Computed values

Calculations on the reaction cyclo[C(CH2CH3)CH2CH2CHCH]* → EtCpH* + H* on Rh(211) (EtCpH: 1-ethylcyclopentadiene) with harmonic transition-state theory on optB88-vdW//rev-vdW-DF2 (remark: the same calculation in rev-vdW-DF2 missed its lab check on barriers) yield a log10(k_f/s⁻¹) at 200 °C of 11.1, a log10(k_f/s⁻¹) at 300 °C of 11.4, a log10(k_f/s⁻¹) at 400 °C of 11.6 and a log10 of the reverse reaction rate per site in s⁻¹ at unit coverages and 300 °C of 6.7.
Calculations on the reaction [C6H5S]* + MoCl5 → Cl* + [C6H5S]MoCl4 at a full inhibitor layer of benzenethiol (bound by PhSH + NH2* → C6H5S* + NH3; 3.4 per nm²) on a-Si₃N₄ surface bearing 4.3 NH₂ groups and 4.3 NH groups per nm² (lateral cell area: 1.16 nm²) with rev-vdW-DF2//r2SCAN+rVV10 (remark: not checked against measurements; its edge-sharing tetrahedra may be unusually reactive; one patch of a glass that a learned potential made; the slab has a lower form) yield a final-state energy with products adsorbed, relative to reactants at infinite separation of -1.07 eV and an overall reaction energy, separated reactants to separated products of -0.27 eV.
With PBE0-D3(BJ), we obtain for the gas-phase reaction LaH3 + H2O → LaH2(OH) + H2 a size of the imaginary frequency along the reaction coordinate at the transition state of 593 cm^-1, a length of the O-H bond being cleaved at the first-order saddle point of 1.124 Å, a length of the La-H bond being cleaved at the first-order saddle point of 2.267 Å, a H···H separation in the TS geometry for the nascent bond of 1.184 Å and a transition-state La-O bond length (bond being formed) of 2.394 Å.
Calculations on an As dangling bond (backed by two Ga and one In) with added F near the interface of Al2O3 on In0.5Ga0.5As(110) (1.0 Å into the In0.5Ga0.5As from interface 2, the lower (110) face of In0.5Ga0.5As against Al2O3) with DFT-HSE06 (remark: one site in one model; a lower structure may be missing; the passivant also bonds to other atoms; the passivant doesn't stay bonded at the defect; the defect moves or rebonds away from this site; this method missed its lab check) yield a thermodynamic charge-state transition energy (0/-2) from the valence band top of In₀.₅Ga₀.₅As of 0.27 eV.
With transition-state theory on r2SCAN+rVV10, we obtain for the reaction O-Hf(C5H5)(OH)2* + H2O → O-Hf(OH)3* + CpH (co-reactant's ligand exchange; following O-H* + HfCp(NMe2)3 → O-Hf(C5H5)(NMe2)2* + HNMe2 and then O-Hf(C5H5)(NMe2)2* + H2O → O-Hf(C5H5)(NMe2)(OH)* + HNMe2 and then O-Hf(C5H5)(NMe2)(OH)* + H2O → O-Hf(C5H5)(OH)2* + HNMe2; the grafted Hf is bonded to one O of the surface) on α-cristobalite SiO₂(101) terminated by 4.9 non-geminal single silanol groups per nm² (1.63 nm² slab cell) (remark: this method missed its lab check on barriers; a higher saddle may lie on the way) a common logarithm of the barrier-crossing frequency per free site, in s⁻¹, from the gas at 1 Torr and 100 °C of -3.6, a common logarithm of the barrier-crossing frequency per free site, in s⁻¹, from the gas at 1 Torr and 200 °C of -2.3, a common logarithm of the barrier-crossing frequency per free site, in s⁻¹, from the gas at 1 Torr and 300 °C of -1.5, a common logarithm of the barrier-crossing frequency per free site, in s⁻¹, from the gas at 1 Torr and 400 °C of -0.9, a log10[k(100 °C)/s⁻¹], starting from the adsorbed state of -2.0 and a log10[k(200 °C)/s⁻¹], starting from the adsorbed state of 1.2.
With r2SCAN + Boltzmann transport with a constant relaxation time, we obtain for Ta₅Ga₃ (No. 140) (r2SCAN-optimized geometry) (remark: this method missed its lab check on Hall coefficients for a constant mean free path; so anisotropic that a polycrystal's value can lie far from the mean) an ordinary Hall coefficient R_0 at 295 K in a weak field parallel to a (negative for electron-like carriers) of 8.15 ×10⁻¹⁰ m³/C, a low-field ordinary R_H (295 K, H ∥ c) of 8.63 ×10⁻¹⁰ m³/C and a directionally averaged low-field Hall coefficient R_0 at T = 295 K of 8.31 ×10⁻¹⁰ m³/C.
Calculations on Ta(NH)Cl₂ on N-terminated ε-TaN(101̄1) with RPBE//rev-vdW-DF2 (remark: the same calculation in rev-vdW-DF2 missed its lab check; some starts fell apart, so it may be short-lived) yield a formation energy ΔE_f with respect to solid tantalum and gaseous HCl, NH₃ and H₂ of -4.47 eV.
Calculations on the N(O)-Si(In) associate in bixbyite indium(III) oxide (No. 206) (charge +1, spin 1/2, on the In site with 6 O at a mean 2.19 Å, about C1 symmetry, nucleus: N with 3 In at 2.08 to 2.14 Å, part of the defect and with the most spin) with DFT-HSE06 (remark: this charge is never the stable one) yield a smallest-magnitude principal value of the ¹⁴N hyperfine tensor of -9.62 MHz, a nitrogen-14 hyperfine interaction tensor eigenvalue with the middle absolute value of -10.0 MHz, a ¹⁴N HFC tensor principal value of greatest magnitude of 111 MHz and a core contribution to A_iso(¹⁴N) of -42.3 MHz.
Calculations on the polar Pca2₁ phase of ZrO₂ with 12.5 cat.% Gd and 12.5 cat.% Ta (σ = 0, Zr₂₄Gd₄Ta₄O₆₄ SQS (one configuration), lowest path found for P reversal of 32 f.u., no constraint on the path) with DFT (LDA) (remark: not checked against measurements; the saddle is unconfirmed) yield a polarisation switching barrier of 15.6 meV per formula unit.
Calculations on the elementary step Mo((CH₃)₃CNH)(NH₃)* → Mo(NH₃)* + (CH₃)₃CNH* over β-Mo₂N(001) with mixed Mo/N termination with optB88-vdW//rev-vdW-DF2 (remark: the same calculation in rev-vdW-DF2 missed its lab check) yield an E_a from the adsorbed reactant of 0.75 eV.
Calculations on a Zn atom (bonded to 4 O; 3.58 Å from the defect) at interstitial H (charge +1; as a hydroxyl; nearest metals Ga at 2.3 Å, Zn at 2.6 Å, Ga at 2.7 Å, Zn at 2.9 Å and Zn at 3.1 Å) in amorphous GaZnO_x (Ga/Zn = 1/5) with HSE06 on r2SCAN geometries (remark: such values missed their lab check; a learned potential made the glass) yield a ⁶⁷Zn quadrupole coupling C_Q (eQV_zz/h) of -16.7 MHz.
With DFT-HSE06, we obtain for Ca on In's site in InAl7N8 (Cm) (an ordered alloy) (remark: a lower state may be missing; a further charge may be stable; not checked against measurements) a most positive stable charge of 1 e and a minimum stable charge state of -1 e.